First-principles data

unsupported (11-20) slab of corundum-type α-Al2O3 (space group R-3c) containing 5 cation layers, pristine surface, indexed using lattice parameters 4.8, 4.8 and 13.0 Å by r2SCAN+rVV10 (remark: not checked against measurements) => spacing between cation layers 1 and 2 (counted from the surface, mean of both faces) 2.359 Å, spacing between cation layers 2 and 3 (counted from the surface, mean of both faces) 2.382 Å
surface reaction Rh(CH2CHCH2)* + O* = Rh* + CH2CH(CH2)O* on the (211) facet of Rh by rev-vdW-DF2 => Rh-C distance in the transition state (breaking bond) 3.59 Å, C-O distance in the transition state (forming bond) 1.83 Å, magnitude of the transition state's imaginary frequency (rigid slab) 446 cm-1, net Bader charge on the adsorbate in the transition state -0.70 e, zero-point correction to the forward barrier 0.00 eV
gas-phase reaction Si(OtBu)4 + H2S → Si(OtBu)3(SH) + tBuOH by r2SCAN-D4//ωB97M-V (remark: not checked against measurements; the barrier from the reactants' complex may be much higher) => activation enthalpy at 298 K (one step, from separated reactants) 161.8 kJ/mol
single F-for-O substitution in amorphous-phase InGaZnO4, original local environment of the O site: 1 Ga at 1.86 Å, 1 In at 2.17 Å, 2 Zn at 2.18 and 2.19 Å by DD-PBE0 (remark: a learned potential made the glass; not checked against measurements; one site in one model) => reaction energy of filling the O vacancy (negative if favourable) (from ½F2, charge 0 when empty and +1 when filled, Fermi level at the conduction band minimum) -4.07 eV, reaction energy of filling the O vacancy (negative if favourable) (from ½F2, charge +2 when empty and +1 when filled, Fermi level at the conduction band minimum) -4.94 eV
amorphous InGaZnO_x (In/Ga/Zn molar ratio 5/1/3), O atom (bonded to 3 In and 1 Zn; 3.23 Å from the defect) at interstitial H (charge -1; as H on metal; nearest metals Zn at 1.7 Å, In at 1.9 Å, In at 2.9 Å, Zn at 3.1 Å and In at 3.5 Å) by DFT-r2SCAN (remark: not checked against measurements; a learned potential made the glass; usually not the lowest form at this charge; includes a lasting rearrangement of the glass; without the cell's charged background, about 0.2 eV higher per unit of positive charge; with the core hole its sign may differ) => initial-state O 1s binding-energy shift (relative to its element's mean in the defect-free film) 0.62 eV, initial-state O 1s binding-energy shift (relative to the same atom without the defect) 0.28 eV
the gas-phase dissociation Al(OAc)2 → Al(OAc) + OAc by PBE0-D3(BJ)//ωB97X-D3(BJ) (remark: not checked against measurements) => bond dissociation energy at 0 K 3.81 eV
Si, substitutional Te, net charge +2 e by DFT-r2SCAN => distance from Te to Si (the 4 nearest Si) 2.62 Å, stretching force constant between Te and Si (the 4 nearest Si) 4.4 eV/Å²
amorphous InGaZnO_x (In/Ga/Zn molar ratio 4/2/3), O atom (bonded to 2 In and 2 Ga; 3.68 Å from the defect) at an O vacancy holding one H (charge -1; as H on metal; the missing O was bonded to 3 In and 1 Zn; nearest metals In at 1.9 Å, In at 2.2 Å, In at 2.2 Å, In at 2.4 Å and Zn at 2.9 Å) by LAK on r2SCAN geometries (remark: such values missed their lab check; a learned potential made the glass; it may ionize in a larger cell; metals trap two of the electrons, and in HSE06 such forms are almost never as stable as charge +1) => quadrupole coupling C_Q of ¹⁷O 1.59 MHz
YF3 surface with (010) orientation, reaction Y* + 3 F* + 3 HCl(g) → Y vacancy + YCl3(g) + 3 HF(g) at a top Y atom (originally bonded to 8 F), A = 1.66 nm² per surface cell by HSE06-D3(BJ)//r2SCAN+rVV10 (remark: r2SCAN+rVV10 missed its lab check on which materials etch) => overall reaction energy per atom removed 5.91 eV
amorphous oxide of In and Ga in the atomic ratio 3:1, O atom (bonded to 3 In and 1 Ga at 1.93 to 2.22 Å), sample 3, generated by quenching, no defect introduced by DFT-r2SCAN (remark: such values missed their lab check; a learned potential made the glass) => quadrupole coupling C_Q of ¹⁷O -3.56 MHz, field-gradient asymmetry η 0.07
LuPtP in P-6m2 by RPBE + Boltzmann transport with electron-phonon scattering (remark: the same calculation in r2SCAN missed its lab check; the lattice has imaginary phonons at 295 K in one or more functionals) => phonon-limited resistivity at 295 K (along a) 36.1 μΩ cm, phonon-limited resistivity at 295 K (along c) 30.3 μΩ cm, phonon-limited resistivity at 295 K (from the conductivity's mean over directions) 34.0 μΩ cm, electron mean free path at 295 K, as ρλ over the phonon-limited resistivity 4.94 nm
4H-SiC(0001) surface with each topmost Si atom terminated by one H atom, etch step (*C)2SiF2 + HF(g) → (*C)SiF3 + *CH (HF breaking the Si-C back bond; once the site has reacted with 1 HF), 0.98 nm² slab model by r2SCAN+rVV10 (remark: on the hexagonally stacked one of this polytype's two terraces; charges from the smooth valence density) => total Bader charge of the atoms that came from the gas (at the transition state) -0.25 e
amorphous InGaZnO_x (In/Ga/Zn molar ratio 2/1/1), Ga atom (bonded to 4 O; 2.57 Å from the defect) at an O vacancy (charge +2; the missing O was bonded to 1 In and 2 Ga; nearest metals In at 2.1 Å, Ga at 2.6 Å, Ga at 2.7 Å, Zn at 3.2 Å and In at 3.3 Å) by LAK on r2SCAN geometries (remark: such values missed their lab check; a learned potential made the glass; the sign means little, as η is near 1) => quadrupole coupling C_Q of ⁷¹Ga 18.2 MHz
fivefold-coordinated site on the α-AlF3 (01-12) surface, reaction Al(acac)* + F* + Sn(acac)2(g) → Al(acac)2* + SnF(acac)(g) at a top Al atom (originally bonded to 5 F), A = 1.92 nm² per surface cell by RPBE//r2SCAN+rVV10 (remark: not checked against measurements; a state may be metastable) => reaction energy of the ligand's uptake 1.35 eV
polar orthorhombic (Pca21) HfO2 with Mg on 3.12% of the cation sites and compensating vacancies on 1.56% of the O sites, (111) film with ε_xx = ε_yy = 0% in the film plane, one Hf31MgO63 SQS supercell, homogeneous reversal, former spacer layers carrying the polarization afterwards and former polar layers acting as spacers by DFT-r2SCAN (remark: not checked against measurements; another path to the same state is lower) => switching barrier 65.3 meV per formula unit
dissociative electron attachment to gas-phase Cr(PF3)2 forming PF3⁻ and Cr(PF3) by ωB97M-V//ωB97X-D3(BJ) (remark: not checked against measurements) => thermochemical threshold energy at 0 K 0.67 eV